First-principles data

At the r2SCAN+rVV10 level, BaAg2IrBr8 (P-1) shows a mean Bader basin volume (Ag) of 20.2 Å³, a mean Bader basin volume (Ba) of 27.7 Å³, a mean Bader basin volume (Ir) of 16.0 Å³ and a mean Bader basin volume (Br) of 31.9 Å³.